Crystal	Symmetry	Theory	States at the Fermi level [per eV per atom]
Sr₂GeSbTe₅	Cmc2₁	r2SCAN+rVV10	0.18
CoTi₄S₈	C2/m	r2SCAN	0.30
Ba₂AgGa₃Al₄	P4̄m2	r2SCAN	0.35
YHg	Pm3̄m	r2SCAN	0.67